According to rev-vdW-DF2, the reaction Al(Me-amd)(CH3)2* → Al(Me-amd)(CH3)* + CH3* on Ni(111) (Me-amd: N,N'-dimethylacetamidinate) (remark: this method puts whole depositions too far uphill) has a Δ_rE for separately adsorbed species of -0.52 eV.
At the r2SCAN+rVV10//rev-vdW-DF2 level, SiH₂OH* → SiH₂* + OH* on Mo(111) (remark: not checked against measurements) shows a Δ_rE for separately adsorbed species of -0.13 eV.